At the HSE06 on r2SCAN geometries level, a Zn atom (bonded to 3 O at 1.83 to 2.06 Å) in amorphous Ga-Zn oxide (Ga:Zn = 1:5) (defect-free, quenched sample 1) (remark: such values missed their lab check; a learned potential made the glass; the sign means little, as η is near 1) shows a C_Q (e²qQ/h) of ⁶⁷Zn of 46.2 MHz.